Calculated properties

formula; space group; system; method; remark; result
CuY5Te4; I4/m; -; r²SCAN+SOC; -; N(E) within ~0.4 eV of EF 0.515 states/eV per atom
TiSnTaSe6; P3m1; -; HSEsol; -; N(E) within ~0.4 eV of EF 0.230 states/eV per atom
ordered Hf0.5Ti0.5Te2; P2/m; Bi-for-Hf substitution (BiHf), 1/4 substitution; TASK; -; N(E) within ~0.4 eV of EF 0.222 states/eV per atom
AgPd2Mg; P4/mmm; neutral Ag-on-Mg antisite defect (AgMg), simulation box of 32 atoms; HSE06 hybrid DFT; -; N(E) within ~0.4 eV of EF 0.226 states/eV per atom
Al8Zr3Y; R3m; Sc-for-Zr substitution (ScZr) (next to 12 Al and 4 Zr), 1/12 substitution; DFT (PBEsol); -; N(E) within ~0.4 eV of EF 0.414 states/eV per atom
AgPd12Mg3; P4/mmm; neutral Mg vacancy (VMg) (site 1 of 2), simulation box of 32 atoms; r²SCAN+D3(BJ)-ATM; -; N(E) within ~0.4 eV of EF 0.855 states/eV per atom
Ni2PtMo; I4/mmm; neutral Pt vacancy (VPt), simulation box of 32 atoms; optB88-vdW; -; N(E) within ~0.4 eV of EF 0.918 states/eV per atom
NiAs-type AlP; P63/mmc; Ir substituting for Al, 1 in 24; HSE06 hybrid DFT; -; N(E) within ~0.4 eV of EF 0.093 states/eV per atom
Al2PtRhFe2Ti2; P-4m2; -; DFT (PBEsol); -; "N(E) within ~0.4 eV of EF 0.541 states/eV per atom; spin polarization P close to the Fermi level 38.63 %; largest single-site spin moment (m_max) 0.739 Bohr magnetons"
SnAu2Y2; P42/mnm; -; EV93; -; N(E) within ~0.4 eV of EF 0.471 states/eV per atom
C15 Pt2Pu; -; neutral Pu-on-Pt antisite defect (PuPt), simulation box of 24 atoms; GAM; -; "N(E) within ~0.4 eV of EF 2.402 states/eV per atom; spin polarization P close to the Fermi level 82.75 %; net spin magnetisation per cell 51.27 Bohr magnetons; largest single-site spin moment (m_max) 5.561 Bohr magnetons"
Ga2Co3Ge2; Immm; Rh-for-Co substitution (RhCo) (8-fold site), 6.67% Rh substitution; r2SCAN meta-GGA; -; N(E) within ~0.4 eV of EF 0.521 states/eV per atom
Mn2W; Fd-3m; Cr-for-Mn substitution (CrMn), 1/16 substitution; HSEsol; -; N(E) within ~0.4 eV of EF 0.798 states/eV per atom
Pb3La5Se; P63/mcm; neutral Pb vacancy (VPb), simulation box of 36 atoms; HSE06 hybrid DFT; -; N(E) within ~0.4 eV of EF 0.656 states/eV per atom
Pt2S2SeTe; P3m1; As-for-Te substitution (AsTe) (site 2 of 2), 1/6 substitution; r²SCAN+D3(BJ); -; N(E) within ~0.4 eV of EF 0.173 states/eV per atom
SnAgLu; P-62m; Au-for-Ag substitution (AuAg), 16.7% Au substitution; WC; -; N(E) within ~0.4 eV of EF 0.197 states/eV per atom
purple gold (AuAl2); -; -; DFT-LDA; -; N(E) within ~0.4 eV of EF 0.291 states/eV per atom
SnYBa2O6; Fm-3m; F-for-O substitution (FO), 1/18 substitution; r2SCAN meta-GGA; -; N(E) within ~0.4 eV of EF 0.674 states/eV per atom
In2Ir; I4/mcm; -; mBEEF; -; N(E) within ~0.4 eV of EF 0.491 states/eV per atom
In2Au4Pd; Cmmm; -; MS-B86bl; -; N(E) within ~0.4 eV of EF 0.369 states/eV per atom
Ti4As3; I-43d; -; r2SCAN meta-GGA; -; N(E) within ~0.4 eV of EF 0.772 states/eV per atom
WPtAu; P4/nmm; -; SCAN+rVV10; -; N(E) within ~0.4 eV of EF 0.415 states/eV per atom
Ga2Nb2Ti; P4/mbm; -; HSEsol; -; N(E) within ~0.4 eV of EF 0.551 states/eV per atom
PbTe2; I4/mcm; Br-for-Te substitution (BrTe), 1/16 substitution; DFT-LDA; -; N(E) within ~0.4 eV of EF 0.259 states/eV per atom
Ag2CoSc6; Amm2; neutral Sc vacancy (VSc) (site 4 of 4), simulation box of 27 atoms; r2SCAN meta-GGA; -; N(E) within ~0.4 eV of EF 1.210 states/eV per atom
Ru2Cl5I; Amm2; neutral Cl vacancy (site 3 of 3), 32-atom cell; HSE06 hybrid DFT; doubtful: the result may owe much to the strain of another method's geometry; N(E) within ~0.4 eV of EF 0.272 states/eV per atom
Sc3Rh2In3; P-62m; Sn substituting for In, 1 in 9; HSE06 hybrid DFT; -; N(E) within ~0.4 eV of EF 0.483 states/eV per atom
W4NbZr; F-43m; -; DFT-LDA; -; N(E) within ~0.4 eV of EF 0.643 states/eV per atom
Zr3ScSb2P2; Cm; -; BEEF-vdW; -; N(E) within ~0.4 eV of EF 0.492 states/eV per atom
CoLaGeN; P4/nmm; neutral interstitial O (O_i), simulation box of 32 atoms; r²SCAN+rVV10; -; N(E) within ~0.4 eV of EF 0.374 states/eV per atom
AlIr7; Fm-3m; Hg-for-Al substitution (HgAl), 1/4 substitution; DFT-LDA; -; N(E) within ~0.4 eV of EF 0.826 states/eV per atom
Mn2Rh3Sb; P-3m1; -; DFT (PBEsol); -; "N(E) within ~0.4 eV of EF 0.600 states/eV per atom; spin polarization P close to the Fermi level -8.29 %; largest single-site spin moment (m_max) 3.810 Bohr magnetons"